{"compound": "molysite (ferric chloride)", "system": "freestanding sheet, layer count 2", "method": "r2SCAN+rVV10", "remark": "not the ground state", "net moment [μB per atom]": 1.25}
{"compound": "TaW intermetallic", "system": "(100) thin film, ~8 Å thick, outermost Ta replaced by V", "method": "AM05", "net moment [μB per atom]": 0.33}